First-principles data

We ran r²SCAN+D3(BJ)-ATM on AlB2N2P in P3m1 and found that its energy of formation is -0.57 eV/atom.